Computed values

bare TiN(100) surface versus an amorphous SiO2 surface with 4.1 OH per nm², initial uptake of RuO4 after the inhibitor (dimethylamino)trimethylsilane (100 Pa; a full layer wherever it stays), precursor partial pressure 10 Pa
functional: transition-state theory on r2SCAN+rVV10 (no better than guessing on published processes)
remark: this method missed its lab check on sticking probabilities; first steps on ideal surfaces, not a film's selectivity; one patch of a glass that a learned potential made; the slab has a lower form; this approach missed its lab check on selectivity; uptake on SiO2 may be too high; uptake on TiN(100) may be too high
lg of the uptake rate on TiN(100) relative to that on SiO2, at 150 °C: 13.4
lg of the uptake rate on TiN(100) relative to that on SiO2, at 250 °C: 11.5